First-principles data

1. wurtzite AlN co-doped with Zn (12.5% of cation sites) and Ge (12.5% of cation sites), stress-free, one Al$_{36}$Zn$_6$Ge$_6$N$_{48}$ SQS, homogeneous ferroelectric reversal along the path through the layered-hexagonal nonpolar reference: r2SCAN+rVV10 (remark: not checked against measurements) transition-state energy for polarization switching, relative to the initial polar state 297.9 meV per formula unit, ΔE between final and initial polarization states, E$_{final}$ − E$_{initial}$, with dopants kept on their original sites -3.7 meV per formula unit, spontaneous polarisation along c, taken as half the switched charge 135.7 μC/cm2
2. polar orthorhombic (Pca21) Hf$_{0.25}$Zr$_{0.75}$O$_2$ with Ti on 6.25% of the cation sites, zero stress, single Zr$_{23}$Hf$_7$Ti$_2$O$_{64}$ SQS cell, homogeneous polarization switching with polar and spacer layers interchanged: HSE06 on r2SCAN+rVV10 geometries (remark: not checked against measurements; may be too low, as this method's own top may lie elsewhere; another path to the same state is lower) transition-state energy for polarization switching, relative to the initial polar state 27.3 meV per formula unit